When Pt5Se4 (001)/BP (110) is calculated with r²SCAN+rVV10 (remark: this method failed a lab check: work of separation), the work of separation W_sep is 1.49 J/m². We ran r²SCAN+rVV10 with HSE06 band edges on the WSi2 (101)/YPO4 (100) interface (remark: this method failed a lab check: a barrier's change between two metals on one substrate) and found that its n-type Schottky barrier is 2.93 eV and its p-type Schottky barrier is 4.94 eV. We ran HSE06 + SOC on In0.3125Al0.5625Ga0.125P/In0.1875Al0.8125P, coherently strained to (001)-oriented GaAs and found that its electron barrier from In0.3125Al0.5625Ga0.125P into In0.1875Al0.8125P is -0.159 eV, its hole barrier from In0.3125Al0.5625Ga0.125P into In0.1875Al0.8125P is 0.114 eV, its calculated band gap of In0.3125Al0.5625Ga0.125P is 2.083 eV and its calculated band gap of In0.1875Al0.8125P is 2.039 eV. When Si (001) with a C49-TiSi2 overlayer, with segregated Au is calculated with r²SCAN, the γ_int is 1.45 J/m². We ran r²SCAN+rVV10 with HSE06 band edges on hexagonal MoS2 (0001)/cubic CdSe (111)A and found that its hole barrier from MoS2 into CdSe is -0.46 eV and its electron barrier from CdSe into MoS2 is -0.40 eV. When HfNi2Si2 on AlP(001) is calculated with r²SCAN with HSE06 band edges (remark: this method failed its lab check), the n-type Schottky barrier is 0.65 eV and the p-type Schottky barrier is 1.61 eV. When W3La on top of a-SiO2 is calculated with r²SCAN (remark: a learned potential made the glass), the effective work function is 3.296 eV, the metal work function after separation from the dielectric is 2.517 eV and the unrelaxed interfacial separation energy per unit area is 2.181 J/m². We ran r²SCAN+rVV10 on NiO (100)/InP (100) and found that its work of separation W_sep is 1.05 J/m², its shortest interfacial contact distance is 2.21 Å and its interfacial dipole energy is -0.22 eV. When Ge (111) with an Yb3Si5 overlayer is calculated with r²SCAN with HSE06 band edges, the n-type Schottky barrier is 0.46 eV and the p-type Schottky barrier is 0.20 eV. When GaAs (110) with an Au3Cu overlayer is calculated with r²SCAN, the γ_int is 0.70 J/m². When V3Si on Si(001), with segregated Ag is calculated with r²SCAN with HSE06 band edges (remark: this method failed its lab check), the n-type Schottky barrier is 0.48 eV and the p-type Schottky barrier is 0.64 eV. We ran r²SCAN on Si (111) with a W5Si3 overlayer, with segregated Ag and found that its γ_int is 1.45 J/m². We ran r²SCAN+rVV10 on TaSi2 (10-11)/CdZnTe2 (100) [zincblende (110)] (remark: this method failed a lab check: work of separation) and found that its work of separation W_sep is 1.00 J/m². When MgS0.4375Se0.5625/Zn0.5Cd0.125Mg0.375Se on InP(001) is calculated with HSE06 + SOC, the electron barrier from MgS0.4375Se0.5625 into Zn0.5Cd0.125Mg0.375Se is -0.505 eV, the hole barrier from MgS0.4375Se0.5625 into Zn0.5Cd0.125Mg0.375Se is -0.752 eV, the calculated band gap of MgS0.4375Se0.5625 is 3.729 eV and the calculated band gap of Zn0.5Cd0.125Mg0.375Se is 2.472 eV. We ran r²SCAN+rVV10 on P6/mmm NbAu2(11-20) on P3121 Se(10-10) (remark: this method failed a lab check: work of separation) and found that its work of separation W_sep is 2.14 J/m². We ran HSE06 + SOC on Al0.3125Ga0.6875Sb/In0.6875Al0.3125As0.5625Sb0.4375, coherently strained to (001)-oriented GaSb and found that its electron barrier from Al0.3125Ga0.6875Sb into In0.6875Al0.3125As0.5625Sb0.4375 is -0.597 eV, its hole barrier from Al0.3125Ga0.6875Sb into In0.6875Al0.3125As0.5625Sb0.4375 is 0.252 eV, its calculated band gap of Al0.3125Ga0.6875Sb is 0.984 eV and its calculated band gap of In0.6875Al0.3125As0.5625Sb0.4375 is 0.639 eV. We ran r²SCAN on GaSb (001) with a Hf3Rh5 overlayer and found that its γ_int is 0.63 J/m². When tetragonal YSi2 (001)/LaSF (001) is calculated with r²SCAN+rVV10, the shortest interfacial contact distance is 2.81 Å and the interfacial dipole energy is -0.09 eV. When Cd2SeTe (110) with a ScPt3 overlayer is calculated with r²SCAN with HSE06 band edges (remark: this method failed its lab check), the n-type Schottky barrier is -0.17 eV and the p-type Schottky barrier is 1.26 eV. When Na (110)/Bi2Se3 (0001) is calculated with r²SCAN+rVV10, the shortest interfacial contact distance is 2.81 Å and the interfacial dipole energy is -1.49 eV. We ran HSE06 + SOC on GaAs0.125Sb0.875/InAs, coherently strained to (110)-oriented In0.75Al0.25As and found that its electron barrier from GaAs0.125Sb0.875 into InAs is -0.828 eV, its hole barrier from GaAs0.125Sb0.875 into InAs is 0.547 eV, its calculated band gap of GaAs0.125Sb0.875 is 0.642 eV and its calculated band gap of InAs is 0.361 eV. When AlAs/In0.375Ga0.625As0.1875P0.8125, coherently strained to (001)-oriented GaAs is calculated with HSE06 + SOC, the electron barrier from AlAs into In0.375Ga0.625As0.1875P0.8125 is 0.001 eV, the hole barrier from AlAs into In0.375Ga0.625As0.1875P0.8125 is -0.206 eV, the calculated band gap of AlAs is 1.971 eV and the calculated band gap of In0.375Ga0.625As0.1875P0.8125 is 1.766 eV. We ran r²SCAN+rVV10 on BaSiN2 (010)/CuBSe2 (101) and found that its work of separation W_sep is 0.43 J/m², its shortest interfacial contact distance is 3.32 Å and its interfacial dipole energy is -2.39 eV. When Pca21 ZrO2(100) on Pm-3m K3OI(100) is calculated with r²SCAN+rVV10 with HSE06 band edges, the hole barrier from ZrO2 into K3OI is -1.21 eV and the electron barrier from K3OI into ZrO2 is 1.94 eV.